r2SCAN predicts that La₄PtSeTe₂ [No. 74] has a formation energy per atom of -1.78 eV/atom.